First-principles data

[DFT (r2SCAN)] near-interface H-decorated C_Si defect in the polar-face SiO2/4H-SiC stack, d = 0.8 Å into 4H-SiC, interface 1: SiO2/Si-face 4H-SiC(0001) (remark: one site in one model; shallow levels aren't counted; the passivant doesn't stay bonded at the defect): favored charge state with the Fermi energy at the 4H-SiC VBM = 1 e, equilibrium charge state at E_F = E_C in 4H-SiC = -1 e